First-principles data

With DFT (PBEsol), we obtain for a (110) film of IrPtGe4 (about 8 Å thick, with Ru for the outermost Ir) an average nearest-neighbor distance of 2.502 Å, a thickness between the outermost atoms of 6.407 Å and a distance from a substituted site to the nearest host atom in the film of 2.454 Å.
Calculations on a (100)-oriented surface of Sc5GeTe4 (space group I4/m, no. 87) (13.7 Å slab) with r2SCAN meta-GGA yield an average nearest-neighbor distance of 2.757 Å, a distance between the top and bottom atomic planes of the slab of 13.40 Å and a shortest interatomic distance of 2.626 Å.
Calculations on the (001) surface of Zr8Si (space group I4/mmm) (8.4 Å film) with r2SCAN meta-GGA yield an average nearest-neighbor distance of 2.936 Å, a distance between the top and bottom atomic planes of the slab of 6.398 Å and a shortest interatomic distance of 2.903 Å.
Calculations on the (110) surface of Sc2InAlN4 (space group P4/mmm) (4.4 Å film) with HSE06 hybrid DFT yield an average nearest-neighbor distance of 2.075 Å, a distance between the top and bottom atomic planes of the slab of 2.330 Å and a shortest interatomic distance of 1.934 Å.